Computed values

compound; space group; case; method; result
Ba1 O6 Pt1 Ru1 (11-20) surface; #149; 7.9 Å thick; r2SCAN meta-GGA; largest local magnetic moment (spin contribution) 0.870 μ_B
Au1 C2 Li1 (11-20) surface; #187; 9.4 Å thick; DFT (PBEsol); γ_surf 0.3 J m-2